DFT results

[r2SCAN meta-GGA] HfCrCuS4 in No. 10: calculated band gap Eg = 0.81 eV
[r²SCAN+rVV10] TiUK2Te4 in No. 10: me* along a = 0.42 m₀, electron m* (∥ b) = 0.82 m₀, electron effective mass perpendicular to the ab plane = 17 m₀